Calculated properties

| Formula | Space group | System | Method | Atomic volume [A^3/atom] |
|---|---|---|---|---|
| tetragonal Ag8Si | I4/mmm | - | GFN1-xTB (tight binding) | 18.3 |
| monoclinic AsCoMnP7 | Cc | - | PBE | 15.3 |
| monoclinic S4Se2Sn2Zr | C2/m | - | PET-MAD-S 1.6+D3(BJ) (machine-learned potential) | 24.0 |
| WNb2Ge2Si4 | C2/m | +3% uniaxial strain along [001] | r2SCAN | 15.0 |